Calculated properties

Task: estimate the r2SCAN+rVV10 result for TiO2 in the rutile structure with C occupying 1 of the Ti sites in 16 formula units (stress-free, space group Cm, the ideal rutile cell's axes a ≤ b) (remark: not checked against measurements).
Answer: unit-cell edge length a 4.588 Å, lattice parameter b 4.608 Å, c-axis lattice constant 2.947 Å, volume per f.u. 31.15 Å^3 and maximum deviation of the cell angles from 90° 0.4 °